We ran r²SCAN ΔSCF on HSE06+D3(BJ) geometries on an S atom (bonded to 3 Mo at 2.36 to 2.37 Å; 3.2 Å from the defect's centre; 1.5 Å into the monolayer MoS2 from the other interface) at an S vacancy (charge -1; spin moment 1 μB; 1.6 Å into the monolayer MoS2 from the interface) in a stack of Al2O3 (amorphous) on MoS2 (monolayer) (remark: atoms' shifts narrowly missed their lab check; one small model of the interface; the mean of any spin-split line) and found that its core-level S 2p binding-energy shift (relative to the same atom without the defect) is -0.55 eV.
When the (Cd_Ga + S_N) complex in GaN (charge 0, atom: S with 3 Ga at 2.22 to 2.23 Å and 1 Cd at 2.42 Å, part of the defect) is calculated with HSE06 ΔSCF on r²SCAN geometries (remark: such values missed their lab check, which had only other elements), the core-level S 2p binding-energy shift (relative to S on N's site at charge +1) is -0.75 eV.
We ran PBEsol ΔSCF on HSE06+D3(BJ) geometries on an S atom (bonded to 3 W at 2.36 to 2.38 Å; 3.2 Å from the defect's centre; 1.4 Å into the monolayer WS2 from the other interface) at an S vacancy (charge -1; spin moment 1 μB; 1.5 Å into the monolayer WS2 from the interface) in a stack of amorphous HfO2 on monolayer WS2 (remark: atoms' shifts narrowly missed their lab check; one small model of the interface; the mean of any spin-split line) and found that its core-level S 2p binding-energy shift (relative to the same atom without the defect) is -0.52 eV.
We ran PBEsol ΔSCF on r²SCAN geometries on the (La_Hf + S_O) complex in baddeleyite-type HfO2 (charge -1, on the O site with 3 Hf at 2.04 to 2.14 Å, atom: S with 4 Hf at 2.40 to 3.21 Å, 9 O at 2.64 to 3.08 Å and 1 La at 2.76 Å, part of the defect) (remark: such values missed their lab check, which had only other elements) and found that its core-level S 2p binding-energy shift (relative to S on O's site at charge 0) is -0.29 eV.
When the (B_Al + S_N) complex in AlN (charge +1, atom: S with 1 B at 2.06 Å and 3 Al at 2.23 to 2.26 Å, part of the defect) is calculated with HSE06 ΔSCF on r²SCAN geometries (remark: such values missed their lab check, which had only other elements), the core-level S 2p binding-energy shift (relative to S on N's site at charge +1) is -0.13 eV.
When S_Zn in sphalerite (SZn) (charge +2, atom: S with 3 S at 1.99 to 2.45 Å, part of the defect) is calculated with HSE06 ΔSCF on r²SCAN geometries (remark: such values missed their lab check, which had only other elements), the core-level S 2p binding-energy shift (relative to the perfect crystal) is 2.45 eV.